First-principles data

hybrid DFT (HSE06) run on Ge-I, substitutional S dopant, q = +1, 1 unpaired spin (remark: from a small supercell, whose images affect the defect strongly) finished: minimum sulfur–germanium separation r_min = 2.52 angstrom, S–Ge stretching force constant for the nearest Ge atom = 2.0 eV/Å², distance from S to each of its 2nd to 4th closest Ge neighbours = 2.52 angstrom, S–Ge stretching force constant for the 2nd to 4th nearest Ge atoms = 0.9 eV/Å²